Calculated properties

r2SCAN predicts that a Ga atom (bonded to 4 O and 1 H; to 4 O without the defect; 1.79 Å from the defect) at an O vacancy holding one H (charge -1; as H on metal; the missing O was bonded to 3 Ga; nearest metals Ga at 1.8 Å, Ga at 1.8 Å, Ga at 2.5 Å, Ga at 3.4 Å and Ga at 3.7 Å) in amorphous Ga-Zn-O with Ga:Zn = 5:1 (remark: not checked against measurements; a learned potential made the glass; metals trap two of the electrons; without the cell's charged background, about 0.2 eV higher per unit of positive charge; with the core hole its sign may differ) has an initial-state Ga 1s binding-energy shift (relative to its element's mean in the defect-free film) of 0.18 eV and an initial-state Ga 1s binding-energy shift (relative to the same atom without the defect) of 0.30 eV. r2SCAN predicts that a Ga atom (bonded to 4 O; 3.54 Å from the defect) at an O vacancy holding one H (charge +1; as H on metal; the missing O was bonded to 2 Ga and 1 Zn; nearest metals Ga at 1.7 Å, Ga at 2.2 Å, Zn at 2.7 Å, Ga at 2.9 Å and Ga at 3.5 Å) in In-Ga-Zn oxide (amorphous, 1:4:1 metal atomic ratio) (remark: not checked against measurements; a learned potential made the glass; without the cell's charged background, about 0.2 eV higher per unit of positive charge; with the core hole its sign may differ) has an initial-state Ga 1s binding-energy shift (relative to its element's mean in the defect-free film) of 0.01 eV and an initial-state Ga 1s binding-energy shift (relative to the same atom without the defect) of -0.04 eV. r2SCAN gives a Ga atom (bonded to 4 O; 3.00 Å from the defect) at interstitial H (charge -1; as a hydroxyl; nearest metals Zn at 2.6 Å, Zn at 2.7 Å, Zn at 2.9 Å, Ga at 3.0 Å and In at 3.2 Å) in In-Ga-Zn oxide (amorphous, 1:3:6 metal atomic ratio) (remark: not checked against measurements; a learned potential made the glass; it may ionize in a larger cell; metals trap two of the electrons, and in HSE06 such forms are almost never as stable as charge +1; without the cell's charged background, about 0.2 eV higher per unit of positive charge; with the core hole its sign may differ) an initial-state Ga 1s binding-energy shift (relative to its element's mean in the defect-free film) of -0.10 eV and an initial-state Ga 1s binding-energy shift (relative to the same atom without the defect) of 0.08 eV. r2SCAN gives a Ga atom (bonded to 4 O; 2.94 Å from the defect) at interstitial H (charge -1; as a hydroxyl; nearest metals Ga at 2.2 Å, Ga at 2.3 Å, Ga at 2.3 Å, Ga at 2.6 Å and Ga at 2.7 Å) in amorphous In-Ga-O with In:Ga = 1:5 (remark: not checked against measurements; a learned potential made the glass; metals trap two of the electrons, and in HSE06 such forms are almost never as stable as charge +1; includes a lasting rearrangement of the glass; without the cell's charged background, about 0.2 eV higher per unit of positive charge; with the core hole its sign may differ) an initial-state Ga 1s binding-energy shift (relative to its element's mean in the defect-free film) of -0.07 eV and an initial-state Ga 1s binding-energy shift (relative to the same atom without the defect) of -0.13 eV. r2SCAN gives a Ga atom (bonded to 5 O; 3.99 Å from the defect) at interstitial H (charge -1; as a hydroxyl; nearest metals Ga at 2.6 Å, In at 2.7 Å, In at 2.8 Å, In at 3.0 Å and In at 3.4 Å) in In-Ga-Zn oxide (amorphous, 3:2:1 metal atomic ratio) (remark: not checked against measurements; a learned potential made the glass; it may ionize in a larger cell; metals trap two of the electrons, and in HSE06 such forms are almost never as stable as charge +1; without the cell's charged background, about 0.2 eV higher per unit of positive charge; with the core hole its sign may differ) an initial-state Ga 1s binding-energy shift (relative to its element's mean in the defect-free film) of -0.07 eV and an initial-state Ga 1s binding-energy shift (relative to the same atom without the defect) of 0.03 eV. r2SCAN predicts that a Ga atom (bonded to 4 O; 3.67 Å from the defect) at an O vacancy holding two H (charge 0; as two H on metals; the missing O was bonded to 2 Ga and 1 Zn; nearest metals Ga at 1.7 Å, Ga at 2.9 Å, Ga at 3.1 Å, Zn at 3.6 Å and Ga at 3.7 Å) in amorphous Ga-Zn-O with Ga:Zn = 1:1 (remark: not checked against measurements; a learned potential made the glass; includes a lasting rearrangement of the glass; with the core hole its sign may differ) has an initial-state Ga 1s binding-energy shift (relative to its element's mean in the defect-free film) of -0.12 eV and an initial-state Ga 1s binding-energy shift (relative to the same atom without the defect) of 0.12 eV. r2SCAN predicts that a Ga atom (bonded to 4 O; 3.88 Å from the defect) at interstitial H (charge -1; as a hydroxyl; nearest metals Zn at 2.3 Å, Zn at 2.5 Å, Zn at 2.8 Å, Zn at 3.0 Å and Zn at 3.4 Å) in amorphous Ga-Zn oxide (Ga:Zn = 1:5) (remark: not checked against measurements; a learned potential made the glass; metals trap two of the electrons, and in HSE06 such forms are almost never as stable as charge +1; includes a lasting rearrangement of the glass; without the cell's charged background, about 0.2 eV higher per unit of positive charge; with the core hole its sign may differ) has an initial-state Ga 1s binding-energy shift (relative to its element's mean in the defect-free film) of -0.13 eV and an initial-state Ga 1s binding-energy shift (relative to the same atom without the defect) of -0.22 eV. r2SCAN predicts that a Ga atom (with a share of the trapped electrons; neighbours O at 1.89, 1.89 and 2.01 Å; nearest metal Ga at 2.53 Å; 1.37 Å from the defect) at an O vacancy (charge 0; the missing O was bonded to 3 Ga; nearest metals Ga at 1.4 Å, Ga at 1.5 Å, Ga at 2.3 Å, Ga at 3.3 Å and Ga at 3.3 Å) in amorphous Ga2O3 (remark: not checked against measurements; a learned potential made the glass; with the core hole its sign may differ) has an initial-state Ga 1s binding-energy shift (relative to its element's mean in the defect-free film) of 0.22 eV and an initial-state Ga 1s binding-energy shift (relative to the same atom without the defect) of 0.01 eV. r2SCAN gives a Ga atom (neighbours O at 1.83, 1.85 and 1.88 Å; H at 1.63 Å; nearest metal Zn at 2.96 Å; 1.63 Å from the defect) at an O vacancy holding two H (charge +2; as one H on metal and a hydroxyl; the missing O was bonded to 1 In, 1 Ga and 2 Zn; nearest metals Ga at 1.9 Å, Zn at 2.0 Å, In at 2.6 Å, Ga at 3.3 Å and Zn at 3.5 Å) in In-Ga-Zn oxide (amorphous, 1:1:4 metal atomic ratio) (remark: not checked against measurements; a learned potential made the glass; the structure isn't a minimum in HSE06; without the cell's charged background, about 0.2 eV higher per unit of positive charge; with the core hole its sign may differ) an initial-state Ga 1s binding-energy shift (relative to its element's mean in the defect-free film) of 0.64 eV and an initial-state Ga 1s binding-energy shift (relative to the same atom without the defect) of 0.54 eV. r2SCAN gives a Ga atom (neighbours O at 1.83, 1.87 and 1.95 Å; H at 1.53 Å; nearest metal Zn at 2.78 Å; 1.53 Å from the defect) at an O vacancy with one H 3.1 Å away (charge -1; as H on metal; the missing O was bonded to 1 Ga and 2 Zn; the metals nearest to the vacant site are Zn at 1.6 Å, Ga at 1.6 Å, Zn at 2.2 Å, Zn at 2.6 Å and In at 3.3 Å) in In-Ga-Zn oxide (amorphous, 2:1:1 metal atomic ratio) (remark: not checked against measurements; a learned potential made the glass; the structure isn't a minimum in HSE06; it may ionize in a larger cell; metals trap two of the electrons, and in HSE06 such forms are almost never as stable as charge +1; without the cell's charged background, about 0.2 eV higher per unit of positive charge; with the core hole its sign may differ) an initial-state Ga 1s binding-energy shift (relative to its element's mean in the defect-free film) of 0.33 eV and an initial-state Ga 1s binding-energy shift (relative to the same atom without the defect) of 0.11 eV. r2SCAN gives a Ga atom (bonded to 4 O; 3.82 Å from the defect) at interstitial H (charge -1; as a hydroxyl; nearest metals Ga at 2.5 Å, Ga at 2.5 Å, Ga at 2.6 Å, Ga at 3.0 Å and Ga at 3.1 Å) in amorphous Ga-Zn-O with Ga:Zn = 2:1 (remark: not checked against measurements; a learned potential made the glass; metals trap two of the electrons; includes a lasting rearrangement of the glass; without the cell's charged background, about 0.2 eV higher per unit of positive charge; with the core hole its sign may differ) an initial-state Ga 1s binding-energy shift (relative to its element's mean in the defect-free film) of -0.13 eV and an initial-state Ga 1s binding-energy shift (relative to the same atom without the defect) of -0.21 eV. r2SCAN gives a Ga atom (bonded to 4 O; to 5 O without the defect; 2.92 Å from the defect) at an O vacancy (charge 0; the missing O was bonded to 3 Ga; nearest metals Ga at 1.5 Å, In at 2.2 Å, Ga at 2.8 Å, Ga at 2.9 Å and Ga at 3.4 Å) in amorphous In-Ga-O with In:Ga = 1:2 (remark: not checked against measurements; a learned potential made the glass; with the core hole its sign may differ) an initial-state Ga 1s binding-energy shift (relative to its element's mean in the defect-free film) of 0.57 eV and an initial-state Ga 1s binding-energy shift (relative to the same atom without the defect) of 0.20 eV. r2SCAN predicts that a Ga atom (with a share of the trapped electrons; neighbours O at 1.90, 1.90 and 2.00 Å; nearest metal Ga at 2.55 Å; 1.46 Å from the defect) at an O vacancy (charge 0; the missing O was bonded to 1 In and 2 Ga; nearest metals Ga at 1.5 Å, Ga at 1.7 Å, In at 2.3 Å, In at 3.5 Å and In at 3.6 Å) in amorphous In-Ga-O with In:Ga = 1:1 (remark: not checked against measurements; a learned potential made the glass; with the core hole its sign may differ) has an initial-state Ga 1s binding-energy shift (relative to its element's mean in the defect-free film) of -0.15 eV and an initial-state Ga 1s binding-energy shift (relative to the same atom without the defect) of 0.00 eV. r2SCAN predicts that a Ga atom (bonded to 4 O; 3.57 Å from the defect) (the higher in shift of 2 such) at an O vacancy (charge 0; the missing O was bonded to 2 In and 1 Zn; nearest metals In at 1.7 Å, In at 1.9 Å, Zn at 2.0 Å, Zn at 2.9 Å and Ga at 3.6 Å) in In-Ga-Zn oxide (amorphous, 2:1:2 metal atomic ratio) (remark: not checked against measurements; a learned potential made the glass; with the core hole its sign may differ) has an initial-state Ga 1s binding-energy shift (relative to its element's mean in the defect-free film) of 0.28 eV and an initial-state Ga 1s binding-energy shift (relative to the same atom without the defect) of 0.08 eV. r2SCAN predicts that a Ga atom (bonded to 5 O; 2.06 Å from the defect) at an O vacancy with one H 4.4 Å away (charge +1; as H on metal; the missing O was bonded to 1 In and 2 Ga; the metals nearest to the vacant site are Ga at 2.1 Å, Ga at 2.5 Å, In at 2.7 Å, In at 3.1 Å and Ga at 3.2 Å) in amorphous In-Ga-O with In:Ga = 2:1 (remark: not checked against measurements; a learned potential made the glass; without the cell's charged background, about 0.2 eV higher per unit of positive charge; with the core hole its sign may differ) has an initial-state Ga 1s binding-energy shift (relative to its element's mean in the defect-free film) of 0.06 eV and an initial-state Ga 1s binding-energy shift (relative to the same atom without the defect) of 0.20 eV. r2SCAN gives a Ga atom (bonded to 4 O; 2.71 Å from the defect) at interstitial H (charge -1; as a hydroxyl; nearest metals Zn at 2.6 Å, In at 2.6 Å, Ga at 2.6 Å, Zn at 2.6 Å and Ga at 2.7 Å) in amorphous In-Ga-Zn oxide (In:Ga:Zn = 5:1:3) (remark: not checked against measurements; a learned potential made the glass; it may ionize in a larger cell; metals trap two of the electrons, and in HSE06 such forms are almost never as stable as charge +1; includes a lasting rearrangement of the glass; without the cell's charged background, about 0.2 eV higher per unit of positive charge; with the core hole its sign may differ) an initial-state Ga 1s binding-energy shift (relative to its element's mean in the defect-free film) of 0.08 eV and an initial-state Ga 1s binding-energy shift (relative to the same atom without the defect) of -0.03 eV.